DFT results

[r2SCAN+U fit to orders] V3O5 [P21/c, #14]: magnon bandwidth from energy mapping = 220 meV, θCW (fit to energies of magnetic configurations) = 197 K, mean-field estimate of the Curie point from Jij fitted to spin-configuration energies = 261 K, magnon stiffness by total-energy mapping analysis = 111 meV Å² [measured: V3O5 (C2/c): Curie-Weiss temperature -97 K (fit above the metal-insulator transition)]